Simulation summary

Calculations on niobium vanadium silicide (NbV₂Si) (Cmcm) with r²SCAN yield a Nb 4d partial density of states at the Fermi level per eV per Nb atom of 0.43, a V 3d partial density of states at the Fermi level per eV per V atom of 0.83 and a Si 3p partial density of states at the Fermi level per eV per Si atom of 0.047.
Calculations on intermetallic Pt₃Cd₂Ga (R3̄m) with r²SCAN yield a Pt 5d partial density of states at the Fermi level per eV per Pt atom of 0.18, a Cd 4d partial density of states at the Fermi level per eV per Cd atom of 0.005, a Ga 4s partial density of states at the Fermi level per eV per Ga atom of 0.057 and a Ga 4p partial density of states at the Fermi level per eV per Ga atom of 0.23.
With r²SCAN, we obtain for barium gallium aluminum germanide (BaGa₂AlGe) (Imm2) a Ba 5d partial density of states at the Fermi level per eV per Ba atom of 0.28, a Ga 4s partial density of states at the Fermi level per eV per Ga atom of 0.067, a Ga 4p partial density of states at the Fermi level per eV per Ga atom of 0.17, an Al 3p partial density of states at the Fermi level per eV per Al atom of 0.18, a Ge 4s partial density of states at the Fermi level per eV per Ge atom of 0.067 and a Ge 4p partial density of states at the Fermi level per eV per Ge atom of 0.15.
Calculations on nickel iron palladium sulfide (Ni₄Fe₄PdS₈) (F4̄3m) with r²SCAN yield a Ni 3d partial density of states at the Fermi level per eV per Ni atom of 0.47, a Fe 3d partial density of states at the Fermi level per eV per Fe atom of 0.52, a Pd 4d partial density of states at the Fermi level per eV per Pd atom of 0.39 and a S 3p partial density of states at the Fermi level per eV per S atom of 0.18.
Calculations on Ca2Ni2Sn3 (C2/m) with r²SCAN yield a Ca 3d partial density of states at the Fermi level per eV per Ca atom of 0.41, a Ni 3d partial density of states at the Fermi level per eV per Ni atom of 0.43, a Sn 5s partial density of states at the Fermi level per eV per Sn atom of 0.040 and a Sn 5p partial density of states at the Fermi level per eV per Sn atom of 0.34.
With r²SCAN, we obtain for lanthanum iron nickel arsenide (La₂FeNi₃As₄) (P4̄m2) a La 5d partial density of states at the Fermi level per eV per La atom of 0.48, a La 4f partial density of states at the Fermi level per eV per La atom of 0.11, a Fe 3d partial density of states at the Fermi level per eV per Fe atom of 1.58, a Ni 3d partial density of states at the Fermi level per eV per Ni atom of 0.41, an As 4s partial density of states at the Fermi level per eV per As atom of 0.034 and an As 4p partial density of states at the Fermi level per eV per As atom of 0.22.
With r²SCAN, we obtain for yttrium titanium silicide (Y₂Ti₃Si₄) (P2₁/c) an Y 4d partial density of states at the Fermi level per eV per Y atom of 0.65, a Ti 3d partial density of states at the Fermi level per eV per Ti atom of 1.25 and a Si 3p partial density of states at the Fermi level per eV per Si atom of 0.11.
With r²SCAN, we obtain for La3CuSn2 (Pnma) a La 5d partial density of states at the Fermi level per eV per La atom of 0.63, a La 4f partial density of states at the Fermi level per eV per La atom of 0.051, a Cu 3d partial density of states at the Fermi level per eV per Cu atom of 0.057, a Sn 5s partial density of states at the Fermi level per eV per Sn atom of 0.006 and a Sn 5p partial density of states at the Fermi level per eV per Sn atom of 0.12.
Calculations on intermetallic Fe₂Pt₉Ag (P4/mmm) with r²SCAN yield a Fe 3d partial density of states at the Fermi level per eV per Fe atom of 0.37, a Pt 5d partial density of states at the Fermi level per eV per Pt atom of 0.74 and an Ag 4d partial density of states at the Fermi level per eV per Ag atom of 0.17.
With r²SCAN, we obtain for Ba2Pd3AgIn4 (P-4m2) a Ba 5d partial density of states at the Fermi level per eV per Ba atom of 0.60, a Pd 4d partial density of states at the Fermi level per eV per Pd atom of 0.18, an Ag 4d partial density of states at the Fermi level per eV per Ag atom of 0.053, an In 5s partial density of states at the Fermi level per eV per In atom of 0.065 and an In 5p partial density of states at the Fermi level per eV per In atom of 0.73.
With r²SCAN, we obtain for intermetallic NdMg₂Cu₉ (P6₃/mmc) a Nd 5d partial density of states at the Fermi level per eV per Nd atom of 0.94 and a Cu 3d partial density of states at the Fermi level per eV per Cu atom of 0.099.
Calculations on intermetallic La₇Ir₃ (P6₃mc) with r²SCAN yield a La 5d partial density of states at the Fermi level per eV per La atom of 1.11, a La 4f partial density of states at the Fermi level per eV per La atom of 0.097 and an Ir 5d partial density of states at the Fermi level per eV per Ir atom of 0.22.
Calculations on intermetallic ScPd₂AgAl₂ (P3̄m1) with r²SCAN yield a Sc 3d partial density of states at the Fermi level per eV per Sc atom of 0.89, a Pd 4d partial density of states at the Fermi level per eV per Pd atom of 0.17, an Ag 4d partial density of states at the Fermi level per eV per Ag atom of 0.076 and an Al 3p partial density of states at the Fermi level per eV per Al atom of 0.37.
With r²SCAN, we obtain for CMn₁₂N₃Zn₄ (P4/mmm) a Mn 3d partial density of states at the Fermi level per eV per Mn atom of 0.53, a Zn 3d partial density of states at the Fermi level per eV per Zn atom of 0.014, a C 2p partial density of states at the Fermi level per eV per C atom of 0.21 and a N 2p partial density of states at the Fermi level per eV per N atom of 0.078.
Calculations on intermetallic Y₂GaSn₂ (C2/m) with r²SCAN yield an Y 4d partial density of states at the Fermi level per eV per Y atom of 0.49, a Ga 4s partial density of states at the Fermi level per eV per Ga atom of 0.009, a Ga 4p partial density of states at the Fermi level per eV per Ga atom of 0.10, a Sn 5s partial density of states at the Fermi level per eV per Sn atom of 0.014 and a Sn 5p partial density of states at the Fermi level per eV per Sn atom of 0.17.
Calculations on intermetallic Ba₂PdBi₃ (Pmm2) with r²SCAN+rVV10 yield a Ba 5d partial density of states at the Fermi level per eV per Ba atom of 0.21, a Pd 4d partial density of states at the Fermi level per eV per Pd atom of 0.20, a Bi 6s partial density of states at the Fermi level per eV per Bi atom of 0.045 and a Bi 6p partial density of states at the Fermi level per eV per Bi atom of 0.44.
Calculations on intermetallic Sr₂Cu₂Zn₃ (C2/m) with r²SCAN yield a Sr 4d partial density of states at the Fermi level per eV per Sr atom of 0.81, a Cu 3d partial density of states at the Fermi level per eV per Cu atom of 0.082 and a Zn 3d partial density of states at the Fermi level per eV per Zn atom of 0.008.
With r²SCAN, we obtain for intermetallic Cu₆Au₅In (Cmmm) a Cu 3d partial density of states at the Fermi level per eV per Cu atom of 0.10, an Au 5d partial density of states at the Fermi level per eV per Au atom of 0.088, an In 5s partial density of states at the Fermi level per eV per In atom of 0.13 and an In 5p partial density of states at the Fermi level per eV per In atom of 0.50.
Calculations on CFeGe₂MnY₂ (Cm) with r²SCAN yield an Y 4d partial density of states at the Fermi level per eV per Y atom of 0.38, a Mn 3d partial density of states at the Fermi level per eV per Mn atom of 0.53, a Fe 3d partial density of states at the Fermi level per eV per Fe atom of 0.88, a Ge 4s partial density of states at the Fermi level per eV per Ge atom of 0.015, a Ge 4p partial density of states at the Fermi level per eV per Ge atom of 0.19 and a C 2p partial density of states at the Fermi level per eV per C atom of 0.11.
With r²SCAN, we obtain for intermetallic Ta₄NbMo (C2/m) a Ta 5d partial density of states at the Fermi level per eV per Ta atom of 0.90, a Nb 4d partial density of states at the Fermi level per eV per Nb atom of 1.17 and a Mo 4d partial density of states at the Fermi level per eV per Mo atom of 0.76.
With r²SCAN, we obtain for InCr2Se4 (Fd-3m) an In 5s partial density of states at the Fermi level per eV per In atom of 0.10, an In 5p partial density of states at the Fermi level per eV per In atom of 0.17, a Cr 3d partial density of states at the Fermi level per eV per Cr atom of 0.55 and a Se 4p partial density of states at the Fermi level per eV per Se atom of 0.15.
With r²SCAN, we obtain for intermetallic Sc₃TiIr₄ (P4/mmm) a Sc 3d partial density of states at the Fermi level per eV per Sc atom of 0.20, a Ti 3d partial density of states at the Fermi level per eV per Ti atom of 0.74 and an Ir 5d partial density of states at the Fermi level per eV per Ir atom of 0.30.
Calculations on intermetallic Hf₃Fe₂Pd (P4/mmm) with r²SCAN yield a Hf 5d partial density of states at the Fermi level per eV per Hf atom of 0.46, a Fe 3d partial density of states at the Fermi level per eV per Fe atom of 0.38 and a Pd 4d partial density of states at the Fermi level per eV per Pd atom of 0.19.
With r²SCAN, we obtain for intermetallic Fe₂PdPt₃ (Fddd) a Fe 3d partial density of states at the Fermi level per eV per Fe atom of 0.52, a Pd 4d partial density of states at the Fermi level per eV per Pd atom of 0.38 and a Pt 5d partial density of states at the Fermi level per eV per Pt atom of 0.39.
With r²SCAN, we obtain for CsCl-type GaIr (Pm3̄m) an Ir 5d partial density of states at the Fermi level per eV per Ir atom of 0.35, a Ga 4s partial density of states at the Fermi level per eV per Ga atom of 0.057 and a Ga 4p partial density of states at the Fermi level per eV per Ga atom of 0.074.
Calculations on intermetallic Sc₃NbNi₈ (R3m) with r²SCAN yield a Sc 3d partial density of states at the Fermi level per eV per Sc atom of 0.51, a Nb 4d partial density of states at the Fermi level per eV per Nb atom of 1.26 and a Ni 3d partial density of states at the Fermi level per eV per Ni atom of 0.66.
With r²SCAN, we obtain for Al₂CoHf₂Ir₂Mg (P4̄m2) a Hf 5d partial density of states at the Fermi level per eV per Hf atom of 0.56, a Co 3d partial density of states at the Fermi level per eV per Co atom of 0.44, an Ir 5d partial density of states at the Fermi level per eV per Ir atom of 0.25 and an Al 3p partial density of states at the Fermi level per eV per Al atom of 0.26.
Calculations on intermetallic YNi₄Pd₈ (I4/mmm) with r²SCAN yield an Y 4d partial density of states at the Fermi level per eV per Y atom of 0.24, a Ni 3d partial density of states at the Fermi level per eV per Ni atom of 1.09 and a Pd 4d partial density of states at the Fermi level per eV per Pd atom of 0.47.
Calculations on intermetallic Sc₃ZrCo₂ (Pmc2₁) with r²SCAN yield a Sc 3d partial density of states at the Fermi level per eV per Sc atom of 0.78, a Zr 4d partial density of states at the Fermi level per eV per Zr atom of 0.91 and a Co 3d partial density of states at the Fermi level per eV per Co atom of 0.55.
With r²SCAN, we obtain for MgPdZn11 (C2/m) a Pd 4d partial density of states at the Fermi level per eV per Pd atom of 0.14 and a Zn 3d partial density of states at the Fermi level per eV per Zn atom of 0.007.
Calculations on titanium tantalum telluride (TiTaTe₄) (C2/m) with r²SCAN+rVV10 yield a Ti 3d partial density of states at the Fermi level per eV per Ti atom of 1.25, a Ta 5d partial density of states at the Fermi level per eV per Ta atom of 1.09, a Te 5s partial density of states at the Fermi level per eV per Te atom of 0.009 and a Te 5p partial density of states at the Fermi level per eV per Te atom of 0.18.
Calculations on Zr4RhBi2 (I4/mcm) with r²SCAN yield a Zr 4d partial density of states at the Fermi level per eV per Zr atom of 0.63, a Rh 4d partial density of states at the Fermi level per eV per Rh atom of 0.23, a Bi 6s partial density of states at the Fermi level per eV per Bi atom of 0.003 and a Bi 6p partial density of states at the Fermi level per eV per Bi atom of 0.055.